compound, space group, functional, high-frequency dielectric constant ε∞ (r2SCAN)
gamma-barium pentafluoroaluminate, -, r²SCAN, 2.23
ZnHfN₂, "P3m1, No. 156", r²SCAN, 7.47
Ca₂Ti₃O₈, "C2/m, No. 12", r²SCAN, 4.44
CdGaAsS, R3m, r²SCAN, 8.33
MgGeAs2, I-42d, r²SCAN, 9.93
HgTeO3, P-1, r²SCAN, 4.76
Ca₄ZnSe₅, "R3m, No. 160", r²SCAN, 4.24
ordered CdGeAs₀.₅P₁.₅, "C2, No. 5", r²SCAN, 11.42